Computed values

## amorphous InGaZnO4 of low density (5.24 g/cm³), O atom (bonded to 3 Zn; 2.96 Å from the defect) at an O vacancy holding one H (charge +1; as H on metal; the missing O was bonded to 1 In, 1 Ga and 1 Zn; nearest metals Zn at 1.8 Å, In at 2.0 Å, Ga at 2.8 Å, Zn at 3.0 Å and Zn at 3.3 Å)
HSE06 on r2SCAN geometries results
remark: such values missed their lab check; a learned potential made the glass; the structure isn't a minimum in HSE06; the sign means little, as η is near 1
quadrupole coupling C_Q of ¹⁷O: 3.28 MHz